r2SCAN meta-GGA gives a (310)-oriented monoclinic Ti$_5$N$_2$ surface [C2/c] a surface energy σ of 2.45 J m-2.

r2SCAN meta-GGA predicts that a (103)-oriented tetragonal Pt$_3$Sb surface [I4/mmm] has a surface energy σ of 0.96 J m-2.

r2SCAN meta-GGA gives a (110)-oriented tetragonal Zr$_4$TiSiSb$_2$ surface [I4/mcm] a surface energy σ of 1.44 J m-2.

r2SCAN meta-GGA gives the (010) surface of Nb3Be3Ga2 [Cmcm] a surface energy σ of 2.46 J m-2.

r2SCAN meta-GGA gives a (310)-oriented monoclinic La$_3$Pt$_4$Zn$_7$ surface [C2/m] a surface energy σ of 1.05 J m-2.

r2SCAN meta-GGA gives the (110) surface of GaAl2N3 [Cmc21] a surface energy σ of 2.25 J m-2.

r2SCAN+rVV10 predicts that a (201)-oriented tetragonal ordered MgTe$_{0.75}$Se$_{0.25}$ surface [P$\bar{4}$m2] has a surface energy σ of 0.59 J m-2.

r2SCAN meta-GGA predicts that a (01$\bar{1}$2)-oriented rhombohedral CaSc$_{17}$B$_{36}$ surface [R$\bar{3}$m] has a surface energy σ of 2.32 J m-2.